First-principles data

| crystal | symmetry | functional | maximum distance from Rh to its first-shell neighbors [Å] |
|---|---|---|---|
| CaZrRh2In10 | Pmmm | DFT (PBE) | 2.788 |